First-principles data

r2SCAN+U+rVV10 predicts that NaMnPO4·H2O in Pmn2_1 has a net moment of 0.0 μB/atom.
r2SCAN gives Sc2MgAu4Ga2 in Amm2 a net moment of 0.0 μB/atom.
r2SCAN+U predicts that Na3Fe5O9 in C2/c has a net moment of 0.0 μB/atom.
r2SCAN predicts that Rb2HfBi2 in Ibam has a net moment of 0.0 μB/atom.
r2SCAN predicts that Ba2CeZrO6 in C2/m has a net moment of 0.0 μB/atom.
r2SCAN gives Sc2Zr2B5C in P-3m1 a net moment of 0.0 μB/atom.
PBE gives Zn3In2S6 in P3m1 a net moment of 0.0 μB/atom.
r2SCAN+D4 predicts that BPH3F5 in P2_1/m has a net moment of 0.0 μB/atom.
r2SCAN+rVV10 predicts that CoAlO2(OH)2 in Pmc2_1 has a net moment of 0.0 μB/atom.
r2SCAN predicts that PaRuSb in Pnma has a net moment of 0.0 μB/atom.
r2SCAN+rVV10 gives BiPdO3 in Cmcm a net moment of 0.0 μB/atom.
r2SCAN+U predicts that CoF3 in P1 has a net moment of 0.0 μB/atom.
r2SCAN+rVV10 predicts that PdI3Cl in Cc has a net moment of 0.0 μB/atom.
r2SCAN predicts that KLaTc2O6 in Cmcm has a net moment of 0.0 μB/atom.
r2SCAN predicts that LaBC5 in C2 has a net moment of 0.0 μB/atom.
r2SCAN+U gives CrOF in P2_1/c a net moment of 0.0 μB/atom.
PBE predicts that SrGa2Se4 in Cccm has a net moment of 0.0 μB/atom.
r2SCAN gives CuMn2O4 in C2/m (remark: the magnetic order is undecided) a net moment of 0.0 μB/atom.
r2SCAN+rVV10 predicts that Tl2BrCl in P21/m has a net moment of 0.0 μB/atom.
r2SCAN gives Hf2Co2Sn in P4/mbm a net moment of 0.0 μB/atom.
r2SCAN+rVV10 predicts that PtBr4 in P2/c has a net moment of 0.0 μB/atom.
r2SCAN predicts that double perovskite Sr2NiIrO6 in P2_1/c has a net moment of 0.5 μB/atom.
HSE06 predicts that BiTaO4 in I4_1/a has a net moment of 0.0 μB/atom.
r2SCAN predicts that BaGaSn in P63mc has a net moment of 0.0 μB/atom.